Simulation summary

amorphous Si4O5N2, reaction Si-N + HBr → Si-Br + H-N of one molecule with one Si-N bond, at one 1.73 Å bond picked as typical, with the attacked Si bonded to 2 O and 2 N, and the leaving N to 3 Si at angles of 107° and 129° to the bond, at the transition state by r²SCAN+rVV10 (remark: a learned potential made the glass; the highest of 2 saddles; the attacked bond doesn't fully break) => imaginary-mode wavenumber with the rest of the host held rigid 603 cm^-1, distance between the attacked Si and the leaving N 1.81 angstrom, distance between the attacked Si and the Br of the molecule 2.95 angstrom, internuclear distance r from the transferred H to the Br of the attacking molecule 1.85 angstrom, N(leaving)–H(transferred) distance 1.22 angstrom
silicon-rich hydrogenated amorphous silicon nitride (SiN:H) with 13% H (modelled as Si52N56H16), reaction Si-N + HCl → Si-Cl + H-N of one molecule with one Si-N bond, at one 1.71 Å bond picked as typical, with the attacked Si bonded to 4 N, and the leaving N to 3 Si at angles of 105° and 117° to the bond, at the transition state by r²SCAN+rVV10 (remark: the glass is a bond-switching model; the attacked bond doesn't fully break) => imaginary-mode wavenumber with the rest of the host held rigid 936 cm^-1, distance between the attacked Si and the leaving N 1.76 angstrom, distance between the attacked Si and the Cl of the molecule 2.69 angstrom, internuclear distance r from the transferred H to the Cl of the attacking molecule 1.50 angstrom, N(leaving)–H(transferred) distance 1.47 angstrom
non-crystalline ZrSiO4, reaction Si-O + NH3 → Si-NH2 + H-O of one molecule with one Si-O bond, at one 1.68 Å bond picked for a low product, with the attacked Si bonded to 4 O, and the leaving O to 1 Si and 2 Zr at angles of 101° and 129° to the bond, at the transition state by r²SCAN+rVV10 (remark: a learned potential made the glass; other bonds change too) => imaginary-mode wavenumber with the rest of the host held rigid 1127 cm^-1, distance between the attacked Si and the leaving O 1.89 angstrom, distance between the attacked Si and the N of the molecule 1.77 angstrom, internuclear distance r from the transferred H to the N of the attacking molecule 1.51 angstrom, O(leaving)–H(transferred) distance 1.18 angstrom
amorphous SiOCN with 11% H (modelled as Si40O40N18C10H14), reaction Si-N + HBr → Si-Br + H-N of one molecule with one Si-N bond, at one 1.73 Å bond picked as typical, with the attacked Si bonded to 3 O and 1 N, and the leaving N to 3 Si at angles of 115° and 122° to the bond, at the transition state by r²SCAN+rVV10 (remark: the glass is a bond-switching model; the highest of 2 saddles) => imaginary-mode wavenumber with the rest of the host held rigid 768 cm^-1, distance between the attacked Si and the leaving N 1.96 angstrom, distance between the attacked Si and the Br of the molecule 2.36 angstrom, internuclear distance r from the transferred H to the Br of the attacking molecule 3.53 angstrom, N(leaving)–H(transferred) distance 1.38 angstrom
a-C:H network whose H atomic fraction is 36% (represented by C96H54), reaction C-C + HBr → C-Br + H-C of one molecule with one C-C bond, at one 1.58 Å bond picked for a low transition state, with the attacked C bonded to 4 C, and the leaving C to 1 H and 2 C at angles of 110° and 125° to the bond, at the transition state by r²SCAN+rVV10 (remark: the glass is a bond-switching model; a higher saddle may lie on the way) => imaginary-mode wavenumber with the rest of the host held rigid 42 cm^-1, attacked carbon to leaving carbon distance 2.82 angstrom, distance between the attacked C and the Br of the molecule 2.66 angstrom, internuclear distance r from the transferred H to the Br of the attacking molecule 2.64 angstrom, C(leaving)–H(transferred) distance 1.08 angstrom
Si40C44H60 model of a-SiC:H at 42 at% H, reaction Si-CH3 + HBr → Si-Br + CH4 of one molecule with one Si-CH3 bond, at one 1.87 Å bond picked for a low transition state, with the attacked Si bonded to 1 H and 3 C, and the leaving C to 3 H and 1 Si at angles of 107°, 112° and 114° to the bond, at the transition state by r²SCAN+rVV10 (remark: the glass is a bond-switching model; a higher saddle may lie on the way) => imaginary-mode wavenumber with the rest of the host held rigid 121 cm^-1, distance between the attacked Si and the leaving C 2.16 angstrom, distance between the attacked Si and the Br of the molecule 3.27 angstrom, internuclear distance r from the transferred H to the Br of the attacking molecule 1.96 angstrom, C(leaving)–H(transferred) distance 1.21 angstrom